## amorphous C27H45Si28 (2.255 g/cm3)
r2SCAN with HSE06's shift results
remark: a learned potential made the glass; this method failed a lab check: refractive index
refractive index at 633 nm: 2.262

## amorphous C8H5N29Si58 (2.353 g/cm3)
r2SCAN with HSE06's shift results
remark: a learned potential made the glass; this method failed a lab check: refractive index
refractive index at 633 nm: 2.870

## amorphous B35C14H46Si5 (1.789 g/cm3)
r2SCAN with HSE06's shift results
remark: a learned potential made the glass; this method failed a lab check: refractive index
refractive index at 633 nm: 2.509

## amorphous ZnO–GeO2–SnO2 (64 mol% ZnO, 30 mol% GeO2, 6 mol% SnO2)
r2SCAN with HSE06's shift results
remark: a learned potential made the glass
refractive index at 633 nm: 1.934

## amorphous Si0.8La0.2O1.38N0.35
r2SCAN with HSE06's shift results
remark: a learned potential made the glass
refractive index at 633 nm: 1.726

## amorphous B35C30H35 (1.384 g/cm3)
r2SCAN with HSE06's shift results
remark: a learned potential made the glass; this method failed a lab check: refractive index
refractive index at 633 nm: 2.165

## amorphous ZnO–WO3–GeO2–Ga2O3 (70.8 mol% ZnO, 20.5 mol% WO3, 6.2 mol% GeO2, 2.6 mol% Ga2O3)
r2SCAN with HSE06's shift results
remark: a learned potential made the glass
refractive index at 633 nm: 1.986

## amorphous In2O3-Ga2O3 (40 mol% Ga2O3, balance In2O3)
r2SCAN with HSE06's shift results
remark: a learned potential made the glass
refractive index at 633 nm: 2.058

## amorphous N38Si32C30 (3.120 g/cm3)
r2SCAN with HSE06's shift results
remark: a learned potential made the glass; this method failed a lab check: refractive index
refractive index at 633 nm: 2.396

## amorphous B45H15N40 (2.411 g/cm3)
r2SCAN with HSE06's shift results
remark: a learned potential made the glass; this method failed a lab check: refractive index
refractive index at 633 nm: 2.218

## amorphous Ga2O3
r2SCAN with HSE06's shift results
remark: a learned potential made the glass
refractive index at 633 nm: 1.896

## amorphous H50C30O10Si10 (1.968 g/cm3)
r2SCAN with HSE06's shift results
remark: a learned potential made the glass; this method failed a lab check: refractive index
refractive index at 633 nm: 1.815

## amorphous C45B20Si20N15 (2.854 g/cm3)
r2SCAN with HSE06's shift results
remark: a learned potential made the glass; this method failed a lab check: refractive index
refractive index at 633 nm: 2.687

## amorphous B40C26H5N29 (2.965 g/cm3)
r2SCAN with HSE06's shift results
remark: a learned potential made the glass; this method failed a lab check: refractive index
refractive index at 633 nm: 2.437

## amorphous C95Si5 (3.483 g/cm3)
r2SCAN with HSE06's shift results
remark: a learned potential made the glass; this method failed a lab check: refractive index
refractive index at 633 nm: 2.781

## amorphous Zn66In20Si14 oxide
r2SCAN with HSE06's shift results
remark: a learned potential made the glass
refractive index at 633 nm: 1.959

## amorphous ZnO–SiO2–GeO2 (57 mol% ZnO, 30 mol% SiO2, 13 mol% GeO2)
r2SCAN with HSE06's shift results
remark: a learned potential made the glass
refractive index at 633 nm: 1.746

## amorphous SnO2–ZnO–SiO2–In2O3 (46.8 mol% SnO2, 31.9 mol% ZnO, 14.9 mol% SiO2, 6.4 mol% In2O3)
r2SCAN with HSE06's shift results
remark: a learned potential made the glass
refractive index at 633 nm: 1.984

## amorphous Si67La19Al14 oxide
r2SCAN with HSE06's shift results
remark: a learned potential made the glass
refractive index at 633 nm: 1.603

## amorphous Si95Ti5 oxide
r2SCAN with HSE06's shift results
remark: a learned potential made the glass
refractive index at 633 nm: 1.487

## amorphous SiO2–La2O3–B2O3 (74.2 mol% SiO2, 22 mol% La2O3, 3.8 mol% B2O3)
r2SCAN with HSE06's shift results
remark: a learned potential made the glass
refractive index at 633 nm: 1.708

## amorphous B50C18N32 (at.%, 2.855 g/cm3)
r2SCAN with HSE06's shift results
remark: a learned potential made the glass; this method failed a lab check: refractive index
refractive index at 633 nm: 2.582

## amorphous ZnO–WO3–In2O3–Ga2O3 (73 mol% ZnO, 21.2 mol% WO3, 3.2 mol% In2O3, 2.6 mol% Ga2O3)
r2SCAN with HSE06's shift results
remark: a learned potential made the glass
refractive index at 633 nm: 2.020

## amorphous Al2O3–La2O3–SiO2 (73.3 mol% Al2O3, 17.1 mol% La2O3, 9.5 mol% SiO2)
r2SCAN with HSE06's shift results
remark: a learned potential made the glass
refractive index at 633 nm: 1.730

## amorphous SiO2–Al2O3–La2O3 (54 mol% SiO2, 25.5 mol% Al2O3, 20.4 mol% La2O3)
r2SCAN with HSE06's shift results
remark: a learned potential made the glass
refractive index at 633 nm: 1.735

## amorphous ZnO–WO3–MgO (70 mol% ZnO, 20 mol% WO3, 10 mol% MgO)
r2SCAN with HSE06's shift results
remark: a learned potential made the glass
refractive index at 633 nm: 2.013

## amorphous B54N46 at 2.927 g/cm³
r2SCAN with HSE06's shift results
remark: a learned potential made the glass; this method failed a lab check: refractive index
refractive index at 633 nm: 2.362

## amorphous B35H35N30 (1.638 g/cm3)
r2SCAN with HSE06's shift results
remark: a learned potential made the glass; this method failed a lab check: refractive index
refractive index at 633 nm: 1.876

## amorphous ZnO–WO3–In2O3 (79.4 mol% ZnO, 14.8 mol% WO3, 5.8 mol% In2O3)
r2SCAN with HSE06's shift results
remark: a learned potential made the glass
refractive index at 633 nm: 2.052

## amorphous ZnO–GeO2–SnO2–Al2O3 (57.4 mol% ZnO, 28.7 mol% GeO2, 11.3 mol% SnO2, 2.6 mol% Al2O3)
r2SCAN with HSE06's shift results
remark: a learned potential made the glass
refractive index at 633 nm: 1.913

## amorphous Si0.72La0.28O1.03N0.55
r2SCAN with HSE06's shift results
remark: a learned potential made the glass
refractive index at 633 nm: 1.874

## amorphous Zn55In45 oxide
r2SCAN with HSE06's shift results
remark: a learned potential made the glass
refractive index at 633 nm: 2.150